1. monoclinic Cr1 Ge2 Li1 O6 in P21/c, #14: r2SCAN0 formation energy -2.14 eV/atom